Calculated properties

| formula | symmetry | theory | result |
|---|---|---|---|
| Ti2HfZr3Ge2Si | No. 38 | DFT (r2SCAN) | average distance between Hf and its 12 nearest neighbours 2.988 Å |
| Sr3Zn3Bi2AsH3 | R3 | MGGAC | theoretical E_gap 1.74 eV |